Computed values

According to ωB97M-V//ωB97X-D3(BJ), gas-phase Sc(N(CH₃)₂)3 + CH₃OH → Sc(N(CH₃)₂)2(CH₃O) + HN(CH₃)₂ (remark: this method missed its lab check on transition metals' reaction enthalpies) has a heat of reaction ΔH at 298 K of -81.7 kJ mol⁻¹, a Gibbs free energy of the products relative to the reactants at 100 °C and 1 bar of -90.2 kJ mol⁻¹, a Gibbs free energy of the products relative to the reactants at 200 °C and 1 bar of -92.1 kJ mol⁻¹, a Gibbs free energy of the products relative to the reactants at 300 °C and 1 bar of -93.9 kJ mol⁻¹ and a Gibbs free energy of the products relative to the reactants at 400 °C and 1 bar of -95.6 kJ mol⁻¹.